DFT results

interface of InGaAs (56.25% In) with AlAsSb (75% Sb), pseudomorphic on In₀.₅₆₂₅Ga₀.₄₃₇₅As(001) by HSE06+SOC -> hole barrier from the first layer into the second -0.236 eV, computed first layer's gap 0.579 eV, computed second layer's gap 1.25 eV